Calculated properties

Mn6WO12 (R-3); DFT-r2SCAN; largest local moment: 3.29 μB; Js: 0.00 T; energy gain of the FM state over the most stable alternative spin configuration: -4 meV per magnetic atom
Cs8AuTl6In5 (R-3c, No. 167); r²SCAN+rVV10; G: 6 GPa; Young's modulus of elasticity: 14 GPa
Li2Ni3TiO8 (P2_12_12_1, No. 19); r²SCAN+U (remark: the magnetic order is undecided); net spin moment: 0.1 μB per atom
Ti7B10N2 (R-3m, No. 166), spin-orbit: if heavy; DFT-r2SCAN; line resistivity at 8 nm linewidth and 300 K (square cross-section, r2SCAN with any spin-orbit coupling correction): 47.3 μΩ cm